Within r2SCAN+rVV10, the ligand transfer F* + SiI4 → I* + SiFI3, which hands I to a top Hf atom (originally bonded to 6 F) on (100) HfF4 (1.52 nm^2 surface supercell) is found to have an interatomic I-Hf distance in the activated complex (bond made by the reaction) of 2.92 Å, an interatomic Si-F distance in the activated complex (bond made by the reaction) of 1.85 Å, a Si-I separation at the saddle point (bond broken in the reaction) of 2.88 Å, a F-Hf separation at the saddle point (bond broken in the reaction) of 2.11 Å and a lower bound on the imaginary-mode wavenumber of the transition state of 31 cm⁻¹.